Calculations on Sn3Si2GeO12 in P1, #1 with mBJ yield a mean electron mass of 0.68 m_e.
Calculations on BeCd4Zn3Te8 in Pm (+2% biaxial strain in the (100) plane) with PBE+D3(BJ) yield a mean electron mass of 0.10 m_e.
Calculations on Ca2HfZrO6 in P4/mmm, #123 (in the Sr2HfZrO6 lattice) with mBJ yield a mean electron mass of 0.66 m_e.
With vdW-DF-C09, we obtain for AlGaMgO4 in R3m, #160 (at 9 gigapascals) a mean electron mass of 0.32 m_e.
With GGA-PBEsol, we obtain for Mn2ZrTiO6 in R3, #146 ([1-100] axis strained uniaxially by +0.5%) (remark: doubtful) a mean electron mass of 2.18 m_e.
Calculations on GaAlPSb in I-4m2, #119 with r²SCAN yield a mean electron mass of 0.13 m_e.
With GGA-PBEsol, we obtain for HfGe2Si3N8 in Pm (+0.8% biaxial strain in the (100) plane) a mean electron mass of 0.41 m_e.
Calculations on SrLa2SnO6 in P2_1/c, #14 with GGA-PBE yield a mean electron mass of 0.52 m_e.
With r²SCAN, we obtain for Ga4PAs2Sb in Cm, #8 a mean electron mass of 0.06 m_e.
Calculations on a sheet of TlI (+2% biaxial strain in its plane) with GGA-PBEsol yield a mean electron mass of 0.24 m_e.
Calculations on SrAl2PbO6 in I-42m (on the lattice of SrAl2TiO6) with r²SCAN yield a mean electron mass of 0.33 m_e.
Calculations on Ag2ZnHgAs2S6 in P1 with GGA-PBEsol yield a mean electron mass of 0.57 m_e.
Calculations on GaB3SbAs3 in R3m, #160 with r2SCAN+rVV10 (remark: doubtful: the gap is so narrow that the bands may be inverted) yield a mean electron mass of 0.75 m_e.
With AM05, we obtain for Sr2CaTi3O9 in P4/mmm a mean electron mass of 0.52 m_e.
With GGA-PBEsol, we obtain for KRbBi2F8 in P2/m, #10 (remark: doubtful) a mean electron mass of 1.33 m_e.
Calculations on Sr2Pb2ZrSnTi2O12 in I4mm (-2% biaxial strain in the (110) plane) with GGA-PBEsol (remark: doubtful) yield a mean electron mass of 0.71 m_e.